Calculated properties

V2AlC (space group P63/mmc), Cl trapped at a vacancy of C | r²SCAN+rVV10 on rescaled r²SCAN geometries (remark: not checked against measurements) | log10 of the vacancy concentration per host atom required to trap 50% of the Cl at 100 °C -29.5 | log10 of the vacancy concentration per host atom required to trap 50% of the Cl at 400 °C -16.5 | log10 of the vacancy concentration per host atom required to trap 50% of the Cl at 800 °C -10.5
Ni2Al3 (space group P-3m1), Cl at a vacancy trap on the Al sublattice, lowest-energy Al site | RPBE on rescaled r²SCAN geometries (remark: not checked against measurements; the lowest interstitial has a host atom off its site, which may take a high barrier to reach; in the undisturbed crystal it would dissolve less, bind to vacancies much more strongly and perhaps move faster; includes the vacancy's move to another kind of site) | log10 of the vacancy concentration per host atom required to trap 50% of the Cl at 100 °C -29.9 | log10 of the vacancy concentration per host atom required to trap 50% of the Cl at 400 °C -16.8 | log10 of the vacancy concentration per host atom required to trap 50% of the Cl at 800 °C -10.7
Ta2AlC (space group P6_3/mmc), Cl at a vacancy trap on the Al sublattice | DFT (r2SCAN) (remark: not checked against measurements) | log10 of the vacancy concentration per host atom required to trap 50% of the Cl at 100 °C -32.5 | log10 of the vacancy concentration per host atom required to trap 50% of the Cl at 400 °C -18.4 | log10 of the vacancy concentration per host atom required to trap 50% of the Cl at 800 °C -11.8
TiB2 (space group P6/mmm), Cl trapped at a vacancy of B | PBEsol on rescaled r²SCAN geometries (remark: not checked against measurements) | log10 of the vacancy concentration per host atom required to trap 50% of the Cl at 100 °C -91.4 | log10 of the vacancy concentration per host atom required to trap 50% of the Cl at 400 °C -50.9 | log10 of the vacancy concentration per host atom required to trap 50% of the Cl at 800 °C -32.1